Relaxed structures from a DFT study of interstitial Be at the threading mixed (a+c) dislocation in GaN (P63mc)

They can include metastable forms and reference structures, such as a clean host or a free molecule. Learned potentials proposed many of the starting structures, and made any amorphous part.

The defect in the dipole's cell (BeGa336N336, charge +1, net moment 1 μB), relaxed in r2SCAN:
673
Lattice="19.2073 -19.3712 2.4399 18.9034 19.3712 -3.2153 0 0 10.3674" pbc="T T T"
N 21.721 9.208 -1.763
N 16.982 11.986 -1.824
N 23.354 11.987 -1.777
N 20.193 11.976 -1.729
N 15.575 14.817 -1.677
N 18.783 14.76 -1.6
N 21.958 14.755 -1.606
Ga 28.036 7.452 -1.501
Ga 13.686 10.162 -1.531
Ga 15.299 7.291 -1.371
Ga 26.454 10.161 -1.364
N 20.666 17.532 -1.391
N 17.497 17.564 -1.373
Ga 24.916 7.417 -1.196
Ga 16.909 10.108 -1.248
Ga 23.31 10.151 -1.167
Ga 15.373 12.92 -1.242
Ga 24.953 12.912 -1.171
Ga 26.619 4.706 -1.123
Ga 18.553 7.345 -1.131
Ga 21.762 7.381 -1.079
Ga 20.129 10.124 -1.128
Ga 18.604 12.887 -1.084
Ga 21.798 12.9 -1.064
Ga 20.334 4.609 -0.915
Ga 23.508 4.642 -0.941
Ga 17.228 15.691 -0.908
Ga 20.408 15.668 -0.894
Ga 28.59 2.061 -0.776
Ga 25.451 1.906 -0.708
Ga 19.127 18.45 -0.664
Ga 35.38 0.988 -0.576
Ga 19.135 1.823 -0.634
Ga 22.295 1.861 -0.648
Ga 30.338 -0.558 -0.525
Ga 32.238 1.217 -0.548
Ga 27.348 -0.821 -0.396
N 32.555 4.75 -0.362
N 7.088 4.641 -0.277
Ga 12.854 0.542 -0.129
Ga 34.172 3.768 -0.086
N 10.363 4.581 -0.109
N 8.862 7.395 -0.069
Ga 9.894 0.845 0.036
Ga 3.593 0.921 0.073
Ga 6.751 0.915 0.051
N 10.518 10.207 0.086
N 31.373 -4.405 0.163
Ga 29.495 -3.605 0.156
N 12.122 7.333 0.223
Ga 16.781 -3.801 0.305
Ga 5.455 3.696 0.272
Ga 8.665 3.668 0.336
N 29.561 4.782 0.288
N 13.729 4.414 0.41
N 27.982 7.462 0.437
N 13.723 10.192 0.441
Ga 7.212 6.468 0.451
Ga 11.935 3.58 0.561
Ga 10.431 6.418 0.64
N 15.332 7.292 0.601
N 26.41 10.178 0.579
Ga 31.287 -6.314 0.746
N 12.202 -4.777 0.723
N 24.898 7.409 0.749
N 16.926 10.123 0.717
N 15.387 12.96 0.721
Ga 15.392 -6.591 0.826
Ga 31.186 4.05 0.751
N 26.602 4.676 0.819
N 18.57 7.33 0.832
N 20.125 10.13 0.828
N 23.287 10.161 0.783
N 24.905 12.943 0.777
N 10.645 -7.443 0.885
N 17.127 4.509 0.927
Ga 29.606 6.601 0.892
N 21.764 7.37 0.875
Ga 12.079 9.212 0.869
N 18.589 12.911 0.875
N 21.765 12.924 0.889
N 20.361 4.579 1.044
N 23.523 4.618 1.009
Ga 13.676 6.296 1.024
N 17.161 15.721 1.045
N 33.54 -1.666 1.088
Ga 28.021 9.27 1.065
Ga 13.689 12.066 1.106
N 20.353 15.703 1.06
N 7.559 -7.393 1.243
Ga 13.843 -4.063 1.181
N 25.488 1.872 1.249
N 28.654 1.984 1.165
Ga 15.279 9.181 1.207
Ga 12.277 -6.586 1.333
N 9.235 -4.67 1.272
Ga 33.218 -3.549 1.34
N 16.007 1.644 1.345
N 19.162 1.782 1.325
N 22.325 1.831 1.309
Ga 26.504 6.523 1.318
Ga 24.886 9.242 1.349
N 19.075 18.491 1.287
N 30.313 -0.58 1.403
N 35.369 1.027 1.382
N 32.238 1.307 1.375
Ga 28.192 3.814 1.42
Ga 16.953 6.403 1.41
Ga 18.519 9.195 1.422
Ga 16.95 11.974 1.397
Ga 10.694 -9.242 1.503
N 6.18 -4.612 1.51
N 27.336 -0.848 1.545
Ga 23.373 6.475 1.521
Ga 21.726 9.219 1.467
Ga 20.176 11.969 1.497
Ga 23.355 11.986 1.457
Ga 15.469 14.791 1.481
N 11.208 -1.986 1.563
N 21.062 -0.965 1.637
N 24.217 -0.926 1.592
Ga 15.595 3.517 1.579
Ga 20.192 6.447 1.553
Ga 18.742 14.735 1.614
Ga 21.933 14.741 1.622
N 8.075 -1.851 1.692
N 14.76 -1.363 1.697
N 17.891 -1.056 1.709
Ga 18.804 3.653 1.739
Ga 25.13 3.729 1.675
Ga 9.171 -6.506 1.785
N 4.922 -1.834 1.78
Ga 35.193 -0.855 1.817
N 12.834 0.573 1.801
Ga 21.992 3.695 1.761
N 34.141 3.845 1.846
Ga 17.474 17.531 1.848
Ga 20.638 17.511 1.834
Ga 10.837 -3.823 1.851
N 22.99 -3.714 1.9
N 26.168 -3.676 1.887
Ga 32.132 -0.625 1.909
N 19.848 -3.752 1.996
N 3.612 0.942 2.028
N 6.772 0.941 2.005
N 9.907 0.886 1.987
Ga 23.954 0.947 2.021
Ga 27.134 1.03 1.968
Ga 30.342 1.388 2.036
N 23.076 -14.73 2.131
N 24.793 -6.472 2.128
Ga 7.783 -3.708 2.144
N 29.42 -3.581 2.1
Ga 17.662 0.832 2.093
Ga 20.794 0.909 2.06
N 19.906 -14.725 2.206
N 24.824 -11.979 2.245
N 23.257 -9.237 2.242
N 21.604 -6.496 2.162
N 28.031 -6.443 2.246
N 16.757 -3.884 2.241
Ga 28.985 -1.681 2.241
Ga 14.655 0.58 2.244
Ga 33.849 1.995 2.18
N 5.477 3.719 2.229
N 21.626 -11.989 2.268
N 20.081 -9.258 2.348
N 26.473 -9.217 2.295
Ga 4.66 -3.693 2.276
Ga 22.687 -1.844 2.346
Ga 25.842 -1.799 2.315
N 8.695 3.703 2.298
N 16.776 -14.673 2.402
N 18.466 -11.981 2.434
N 18.46 -6.546 2.357
Ga 19.536 -1.886 2.419
Ga 12.881 -1.396 2.402
Ga 9.718 -1 2.39
N 7.233 6.486 2.411
Ga 16.382 -2.037 2.523
Ga 3.38 -0.923 2.516
Ga 6.543 -0.929 2.465
N 11.969 3.605 2.52
Ga 19.64 -18.448 2.562
N 16.928 -9.267 2.614
Ga 24.608 -4.597 2.606
Ga 27.805 -4.546 2.632
N 31.073 3.744 2.571
N 10.468 6.438 2.607
Ga 21.487 -15.685 2.74
N 31.331 -6.293 2.714
Ga 21.457 -4.631 2.658
Ga 11.571 1.706 2.716
Ga 8.398 1.822 2.732
Ga 5.23 1.851 2.726
N 15.327 -11.952 2.757
Ga 23.215 -7.383 2.815
N 15.333 -6.566 2.764
Ga 18.37 -4.69 2.841
Ga 2.065 1.845 2.758
N 29.545 6.537 2.827
N 12.113 9.215 2.842
Ga 18.348 -15.674 2.861
Ga 20.062 -12.923 2.947
Ga 23.221 -12.913 2.853
Ga 21.686 -10.162 2.928
Ga 24.861 -10.138 2.896
Ga 20.073 -7.42 2.934
Ga 26.414 -7.349 2.858
Ga 7.107 4.614 2.946
Ga 32.68 4.687 2.879
Ga 28.077 -10.116 3.022
N 13.783 -9.248 3.011
N 13.723 -3.78 2.998
N 13.735 6.31 3.002
N 27.972 9.238 3.005
Ga 18.544 -10.172 3.114
Ga 29.658 -7.276 3.117
Ga 10.367 4.538 3.103
Ga 8.849 7.379 3.149
N 13.684 12.129 3.076
Ga 16.936 -12.896 3.186
N 12.201 -11.906 3.205
Ga 16.959 -7.448 3.226
N 15.3 9.194 3.178
N 12.213 -6.531 3.272
Ga 15.31 -4.726 3.32
Ga 31.29 -4.422 3.347
N 33.108 -3.572 3.295
N 26.453 6.474 3.261
N 24.859 9.223 3.295
Ga 10.472 10.199 3.299
Ga 15.408 -10.152 3.446
N 10.638 -9.214 3.443
N 28.107 3.713 3.359
N 16.976 6.389 3.375
Ga 12.08 7.311 3.432
N 18.529 9.198 3.383
N 21.719 9.209 3.42
N 16.961 12.004 3.363
N 23.353 11.986 3.407
N 15.536 3.527 3.518
Ga 29.686 4.745 3.505
N 20.181 6.426 3.509
N 23.341 6.443 3.471
N 20.188 11.978 3.455
N 15.547 14.863 3.469
Ga 13.825 -12.816 3.6
N 25.069 3.68 3.621
Ga 13.758 4.426 3.642
Ga 13.666 10.196 3.641
N 18.79 14.757 3.573
N 21.96 14.754 3.574
Ga 13.837 -7.45 3.668
N 9.109 -6.466 3.728
N 18.763 3.624 3.697
N 21.944 3.655 3.715
Ga 28.038 7.448 3.679
N 10.739 -3.739 3.786
N 35.142 -0.832 3.761
N 32.129 -0.631 3.83
Ga 15.293 7.302 3.809
Ga 26.454 10.16 3.818
N 20.675 17.533 3.789
N 17.523 17.574 3.807
Ga 12.266 -10.113 3.872
N 27.076 0.992 3.93
Ga 16.899 10.12 3.933
Ga 15.348 12.96 3.925
Ga 12.351 -4.73 3.969
N 17.613 0.791 4.043
N 20.741 0.862 4.014
N 23.896 0.9 3.978
N 30.277 1.221 3.986
Ga 24.916 7.416 3.986
Ga 23.309 10.151 4.016
Ga 24.952 12.912 4.011
Ga 10.711 -7.42 4.13
N 7.713 -3.659 4.089
N 33.814 2.057 4.133
Ga 17.078 4.56 4.138
Ga 26.622 4.703 4.055
Ga 18.549 7.35 4.051
Ga 21.76 7.383 4.104
Ga 20.126 10.125 4.054
Ga 18.6 12.89 4.099
Ga 21.796 12.9 4.119
N 4.6 -3.652 4.226
N 28.855 -1.734 4.174
N 14.616 0.552 4.177
Ga 23.506 4.645 4.242
N 22.626 -1.893 4.301
N 25.777 -1.845 4.275
Ga 33.509 -1.77 4.3
N 12.825 -1.323 4.337
N 9.657 -0.947 4.348
Ga 20.331 4.612 4.268
Ga 17.263 15.703 4.258
Ga 20.417 15.67 4.285
N 19.48 -1.941 4.373
N 6.481 -0.881 4.42
Ga 28.62 2.045 4.403
N 19.648 -18.423 4.517
Ga 7.585 -7.39 4.484
Ga 9.264 -4.693 4.516
N 16.378 -2.117 4.472
N 3.323 -0.881 4.469
Ga 19.131 1.826 4.55
Ga 22.288 1.866 4.536
Ga 25.444 1.919 4.475
Ga 19.146 18.455 4.521
N 21.384 -4.678 4.608
N 24.522 -4.644 4.561
N 27.626 -4.648 4.573
Ga 35.346 0.963 4.594
Ga 32.165 1.205 4.592
Ga 15.982 1.719 4.568
N 21.499 -15.665 4.693
Ga 6.172 -4.626 4.746
Ga 30.373 -0.725 4.654
N 11.506 1.792 4.674
N 2.01 1.884 4.711
N 5.182 1.891 4.68
N 8.356 1.871 4.688
N 18.346 -15.648 4.81
N 23.227 -12.9 4.807
N 23.182 -7.408 4.768
N 26.395 -7.381 4.821
N 18.283 -4.75 4.784
Ga 11.155 -2.072 4.797
Ga 24.173 -0.886 4.821
Ga 27.29 -0.778 4.778
N 32.609 4.813 4.81
N 20.05 -12.911 4.896
N 21.666 -10.165 4.878
N 24.86 -10.141 4.852
N 20.02 -7.444 4.88
Ga 8.043 -1.883 4.919
Ga 14.729 -1.282 4.935
Ga 17.866 -0.994 4.932
Ga 21.029 -0.925 4.866
N 7.087 4.642 4.907
N 28.099 -10.117 4.989
Ga 4.893 -1.854 5.008
N 16.904 -12.877 5.127
N 18.505 -10.176 5.058
N 29.673 -7.292 5.091
Ga 22.933 -3.682 5.133
Ga 26.05 -3.645 5.134
Ga 29.025 -3.515 5.063
Ga 12.852 0.543 5.056
Ga 34.173 3.762 5.088
N 10.362 4.582 5.074
N 8.865 7.4 5.116
N 16.887 -7.481 5.168
N 30.876 -4.357 5.199
Ga 19.823 -3.713 5.231
Ga 9.892 0.845 5.219
Ga 6.748 0.914 5.234
Ga 18.113 -17.508 5.28
N 15.188 -4.819 5.257
Ga 3.587 0.92 5.256
N 10.527 10.222 5.273
Ga 19.96 -14.761 5.441
Ga 23.112 -14.757 5.361
N 15.352 -10.169 5.386
Ga 21.595 -6.472 5.395
Ga 24.758 -6.45 5.353
N 29.535 4.824 5.447
N 12.123 7.335 5.406
N 13.762 -12.85 5.537
Ga 21.656 -12 5.502
Ga 24.832 -11.989 5.473
Ga 23.258 -9.23 5.473
Ga 26.451 -9.216 5.519
Ga 27.957 -6.412 5.481
Ga 16.774 -3.8 5.489
Ga 5.454 3.696 5.455
Ga 8.664 3.668 5.519
Ga 16.861 -14.718 5.645
Ga 20.107 -9.249 5.585
N 13.76 -7.487 5.607
Ga 18.479 -6.516 5.598
N 13.726 4.415 5.591
Ga 7.213 6.47 5.635
N 27.973 7.477 5.619
N 13.738 10.182 5.616
Ga 18.523 -11.996 5.674
Ga 11.934 3.58 5.745
N 12.202 -10.145 5.811
Ga 10.432 6.42 5.824
N 15.334 7.288 5.783
N 26.408 10.183 5.762
Ga 16.979 -9.272 5.855
Ga 31.193 -6.225 5.896
N 12.2 -4.777 5.907
Ga 31.201 4.209 5.853
N 24.895 7.411 5.932
N 16.932 10.117 5.898
N 15.419 12.975 5.899
Ga 15.402 -11.976 5.994
Ga 15.391 -6.591 6.01
N 26.597 4.683 5.998
N 18.571 7.327 6.014
N 20.128 10.127 6.011
N 23.287 10.16 5.966
N 24.906 12.945 5.96
N 10.644 -7.443 6.069
N 17.128 4.507 6.109
Ga 29.597 6.632 6.072
N 21.765 7.369 6.058
Ga 12.085 9.213 6.051
N 18.605 12.912 6.059
N 21.771 12.924 6.073
N 20.363 4.578 6.228
N 23.524 4.619 6.193
Ga 13.676 6.294 6.207
Ga 28.018 9.281 6.249
N 17.264 15.733 6.216
N 20.39 15.707 6.24
Ga 13.842 -9.273 6.254
N 33.612 -1.596 6.266
Ga 13.738 12.029 6.287
Ga 12.273 -11.935 6.447
N 7.559 -7.393 6.426
Ga 13.84 -4.063 6.365
N 30.608 -1.451 6.435
N 25.508 1.881 6.434
N 28.728 2.003 6.366
Ga 15.288 9.169 6.39
Ga 12.275 -6.586 6.516
N 9.235 -4.67 6.455
Be 30.708 -3.219 6.5
N 16.009 1.642 6.529
N 19.165 1.781 6.509
N 22.332 1.832 6.493
Ga 26.502 6.53 6.501
Ga 24.886 9.244 6.532
N 19.097 18.499 6.473
N 35.377 1.046 6.552
N 32.166 1.258 6.553
Ga 28.191 3.837 6.583
Ga 16.955 6.399 6.593
Ga 18.524 9.19 6.606
Ga 16.972 11.961 6.576
Ga 23.359 11.984 6.641
Ga 10.693 -9.242 6.685
N 6.181 -4.613 6.692
N 11.209 -1.986 6.747
N 27.366 -0.802 6.73
Ga 20.193 6.445 6.736
Ga 23.372 6.475 6.705
Ga 21.728 9.217 6.651
Ga 20.187 11.964 6.681
Ga 15.674 14.759 6.747
Ga 33.447 -3.402 6.769
N 21.065 -0.965 6.822
N 24.225 -0.921 6.775
Ga 15.599 3.515 6.765
Ga 18.804 14.733 6.808
Ga 21.954 14.739 6.808
N 8.075 -1.851 6.875
N 14.76 -1.363 6.881
N 17.892 -1.056 6.893
Ga 18.806 3.652 6.923
Ga 21.994 3.695 6.945
Ga 25.131 3.734 6.861
Ga 9.17 -6.506 6.968
Ga 10.837 -3.823 7.034
N 29.144 -3.515 7.018
N 4.925 -1.834 6.962
Ga 35.243 -0.82 7.002
N 12.834 0.573 6.985
N 34.124 3.823 7.024
Ga 17.503 17.54 7.039
Ga 20.654 17.513 7.021
N 22.979 -3.712 7.087
N 26.143 -3.673 7.093
Ga 32.125 -0.622 7.119
N 18.051 -17.467 7.232
N 19.844 -3.751 7.181
N 3.613 0.944 7.211
N 6.773 0.942 7.188
N 9.907 0.886 7.17
Ga 20.799 0.91 7.245
Ga 23.969 0.952 7.205
Ga 27.174 1.064 7.159
N 23.074 -14.731 7.315
N 21.603 -6.495 7.347
N 24.79 -6.469 7.311
Ga 7.784 -3.708 7.327
Ga 17.664 0.831 7.277
Ga 30.493 1.91 7.344
Ga 33.844 1.967 7.343
N 19.903 -14.73 7.39
N 24.824 -11.979 7.43
N 23.257 -9.237 7.427
N 16.756 -3.884 7.425
Ga 14.655 0.58 7.428
N 5.478 3.721 7.413
N 21.626 -11.991 7.452
N 20.083 -9.258 7.532
N 26.474 -9.215 7.48
N 18.462 -6.543 7.541
N 28.03 -6.427 7.45
Ga 4.662 -3.693 7.458
Ga 22.694 -1.841 7.533
Ga 25.858 -1.786 7.495
Ga 28.955 -1.682 7.461
N 8.695 3.703 7.482
N 16.781 -14.675 7.589
N 18.47 -11.981 7.619
Ga 19.539 -1.885 7.603
Ga 12.881 -1.397 7.587
Ga 9.719 -1 7.573
Ga 6.545 -0.928 7.648
N 7.235 6.49 7.595
Ga 19.626 -18.453 7.743
Ga 16.383 -2.037 7.707
Ga 3.386 -0.922 7.7
N 11.969 3.604 7.703
N 31.05 3.787 7.671
N 16.935 -9.26 7.797
Ga 21.453 -4.63 7.844
Ga 24.601 -4.593 7.798
N 10.469 6.437 7.79
Ga 21.485 -15.687 7.924
N 15.347 -11.931 7.936
N 15.334 -6.563 7.948
N 31.392 -6.282 7.895
Ga 27.825 -4.534 7.873
Ga 11.571 1.706 7.9
Ga 2.068 1.848 7.941
Ga 8.399 1.822 7.916
Ga 5.231 1.853 7.909
Ga 18.345 -15.683 8.043
Ga 23.222 -12.914 8.037
Ga 23.216 -7.383 7.998
Ga 26.415 -7.347 8.041
Ga 18.369 -4.689 8.025
N 29.545 6.538 8.01
N 12.124 9.206 8.025
Ga 20.062 -12.926 8.131
Ga 21.687 -10.163 8.112
Ga 24.863 -10.137 8.08
Ga 20.073 -7.42 8.117
Ga 7.108 4.616 8.129
Ga 32.694 4.667 8.078
Ga 28.083 -10.108 8.206
N 13.787 -9.243 8.194
N 13.723 -3.779 8.182
N 13.738 6.304 8.186
N 27.972 9.239 8.189
Ga 18.546 -10.172 8.298
Ga 29.691 -7.254 8.304
Ga 10.367 4.538 8.287
Ga 8.851 7.381 8.332
N 13.742 12.066 8.261
Ga 16.94 -12.896 8.369
N 12.209 -11.896 8.391
Ga 16.962 -7.443 8.41
N 26.453 6.476 8.445
N 15.316 9.175 8.363
N 12.214 -6.53 8.456
Ga 15.31 -4.724 8.504
N 28.107 3.727 8.531
N 24.86 9.223 8.479
Ga 10.488 10.193 8.482
Ga 15.417 -10.138 8.63
N 10.637 -9.21 8.626
N 16.981 6.381 8.56
Ga 12.083 7.304 8.616
N 18.537 9.19 8.567
Ga 31.761 -4.503 8.669
N 33.438 -3.474 8.671
N 15.539 3.524 8.704
Ga 29.67 4.77 8.725
N 20.185 6.422 8.693
N 23.343 6.441 8.655
Ga 13.852 -12.771 8.786
N 25.073 3.674 8.807
Ga 13.76 4.422 8.827
Ga 13.838 -7.446 8.851
N 9.11 -6.465 8.911
N 18.766 3.621 8.881
N 21.947 3.651 8.899
N 10.741 -3.738 8.969
N 35.19 -0.787 8.951
N 32.128 -0.594 9.047
Ga 12.268 -10.102 9.055
N 27.09 0.972 9.112
Ga 12.352 -4.729 9.153
N 17.617 0.788 9.227
N 20.747 0.859 9.198
N 23.904 0.893 9.16
N 30.315 1.346 9.162
Ga 10.712 -7.417 9.314
N 7.717 -3.658 9.272
N 33.849 2.069 9.293
Ga 17.082 4.556 9.324
N 4.613 -3.651 9.409
N 25.821 -1.847 9.45
N 28.983 -1.77 9.411
N 14.619 0.55 9.36
N 22.65 -1.894 9.487
Ga 33.57 -1.683 9.521
N 12.828 -1.323 9.522
N 9.659 -0.947 9.532
N 19.491 -1.942 9.558
N 6.486 -0.88 9.603
N 19.649 -18.418 9.699
Ga 7.585 -7.388 9.668
Ga 9.267 -4.692 9.7
N 16.382 -2.117 9.657
N 3.333 -0.879 9.652
N 21.415 -4.673 9.795
N 24.606 -4.63 9.755
Ga 15.985 1.716 9.752
N 21.499 -15.662 9.877
Ga 6.179 -4.626 9.93
N 27.904 -4.56 9.855
N 11.508 1.791 9.857
N 2.019 1.888 9.894
N 5.186 1.893 9.863
N 8.358 1.871 9.872
N 18.345 -15.643 9.992
N 23.229 -12.896 9.991
N 24.87 -10.131 10.037
N 23.198 -7.398 9.953
N 26.427 -7.356 10.002
N 18.294 -4.75 9.969
Ga 11.157 -2.071 9.981
Ga 21.043 -0.929 10.049
Ga 24.203 -0.894 10.005
N 20.05 -12.909 10.08
N 21.671 -10.16 10.062
N 20.027 -7.442 10.064
Ga 8.046 -1.882 10.103
Ga 14.733 -1.283 10.119
Ga 17.873 -0.996 10.116
N 18.505 -10.178 10.242
N 28.108 -10.11 10.172
Ga 4.9 -1.854 10.193
N 16.897 -12.885 10.311
N 29.729 -7.286 10.273
Ga 22.979 -3.683 10.314
Ga 26.179 -3.639 10.302
N 16.889 -7.483 10.352
N 15.192 -4.819 10.441
Ga 19.84 -3.715 10.414
Ga 18.12 -17.498 10.463
Ga 23.113 -14.754 10.545
Ga 24.78 -6.442 10.538
Ga 19.959 -14.757 10.625
N 15.349 -10.177 10.572
Ga 21.605 -6.47 10.579
N 13.753 -12.872 10.727
Ga 21.657 -11.997 10.686
Ga 24.836 -11.983 10.656
Ga 23.264 -9.224 10.656
Ga 26.463 -9.203 10.703
Ga 28.01 -6.406 10.655
Ga 16.851 -14.728 10.825
Ga 20.108 -9.249 10.769
N 13.761 -7.488 10.79
Ga 18.483 -6.517 10.782
Ga 18.518 -12 10.857
N 12.203 -10.146 10.994
Ga 16.977 -9.276 11.04
Ga 15.398 -11.984 11.185
Ga 13.842 -9.273 11.439
Ga 12.274 -11.933 11.635
N 18.074 -17.452 12.416
